Within r2SCAN+rVV10 with HSE06 band edges, Fd-3m Ge(111) on R-3m GaGeTe(0001) is found to have a VBM of Ge relative to GaGeTe of 0.0917 eV and a CBM of Ge relative to GaGeTe of -0.0413 eV.